Calculated properties

* HNiOCl [#186]: DFT-PBEsol E<sub>f</sub> -0.8 eV/atom
* LaYAgCu [F-43m], (110) surface, 12.7 Å film: WC mean density of states in a window of roughly ±0.2 eV centred on E<sub>F</sub> 0.984 states/eV per atom
* FeNiGa<sub>6</sub> [#31]: DFT-HSE06 mean density of states in a window of roughly ±0.4 eV centred on E<sub>F</sub> 0.216 states/eV per atom
* Rb<sub>5</sub>RhSeO<sub>2</sub> [#123], neutral vacant Se site, 36-atom cell: DFT-PBEsol net spin magnetization integrated over the cell 8 μB, largest on-site spin moment 0.935 μB
* YAgS<sub>2</sub>(11-20) [#156], 10.0 Å film: HISS calculated energy gap 3.6 eV
* Ta4SbS7 [P-6m2], middle pair: MACE-MPA-0 (machine-learned potential) (remark: doubtful: it includes the strain energy of another functional's geometry) binding energy E<sub>b</sub> of the defect pair (negative for attraction) 1.257 eV
* MgRu<sub>2</sub>Al<sub>3</sub>(110) [#123], 8.7 Å film: HISS mean density of states in a window of roughly ±0.2 eV centred on E<sub>F</sub> 0.320 states/eV per atom
* Ta<sub>4</sub>MoVC<sub>6</sub>(110) [#12], 8.8 Å film: DFT-PBEsol mean density of states in a window of roughly ±0.2 eV centred on E<sub>F</sub> 0.519 states/eV per atom